Task: estimate the a search for surface states (r2SCAN) result for wurtzite boron phosphide.
Answer: computed energy depth to which empty surface states extend into the bandgap 0.73 eV, computed intrusion of filled surface bands into the bulk gap 0.00 eV and computed total extent of surface states into the band gap 0.73 eV

Task: estimate the r²SCAN result for Ti4InC2 (Cmcm).
Answer: K_0 164 GPa

Q: What does r²SCAN give for Co2CuGe2 (Pnma)?
A: The weighted surface energy of the Wulff shape is 1.27 J/m², the fraction of the Wulff shape covered by the predominant {hkl} family is 37 %, the degree of flatness of the equilibrium particle shape is 1.04, the Wulff shape elongation is 1.217, the sphericity Ψ of the equilibrium particle shape is 0.93 and the E_f of a 5 nm nanoparticle is 0.175 eV per atom.

Q: What does r²SCAN give for Y8Sc23RuO48 (P2)?
A: The formation energy from the elements is -3.73 eV per atom.

Q: What does r²SCAN give for Ta2W3N6 (P63/mcm)?
A: The site magnetic moment (max.) is 0.24 μ_B, the magnetisation μ_0M is 0.00 T, the magnitude of the spin polarisation of the Fermi-level density of states is 0.00 % and the lowest energy among non-FM spin configurations, referenced to FM is -12 meV per magnetic atom.

Q: What does r2SCAN+rVV10 give for Na3Zn2O4 (Pnnm)?
A: The Wulff shape elongation is 1.035, the degree of flatness of the equilibrium particle shape is 1.07, the fraction of the Wulff shape covered by the predominant {hkl} family is 36 %, the weighted surface energy of the Wulff shape is 0.81 J/m², the E_f of a 5 nm nanoparticle is -1.386 eV per atom and the sphericity Ψ of the equilibrium particle shape is 0.93.

Task: estimate the r²SCAN result for the Nb4Al2C(111) surface (Fd-3m).
Answer: E_ads(F) from r2SCAN -2.716 eV

Q: What does HSE give for PtIn31S32 (P1)?
A: The computed electronic band gap is 1.38 eV.